We ran LDA on Li2GeF6 (No. 162) and found that its calculated band-gap energy is 6.3 eV.
We ran WC on NiAu3 (No. 123) and found that its V/N is 16 Å³ per atom.
We ran r2SCAN on Sr2Au4ZnAgAl4 (No. 12) (at 2 GPa) and found that its largest Al–ligand distance in the first coordination shell is 2.831 angstrom and its volumetric strain is -2.588 %.
When ordered InP0.75Sb0.25 (No. 38) (-0.75% biaxial strain in the (100) plane) is calculated with SOGGA, the lowest Γ-point phonon frequency excluding acoustic modes (imaginary reported as negative) is 29.53 cm⁻¹.